DFT results

GGA-PBE gives hexagonal Tl₃I₂Br (space group P-6m2) (remark: without LO-TO splitting) a top zone-centre optical mode of 88 cm⁻¹.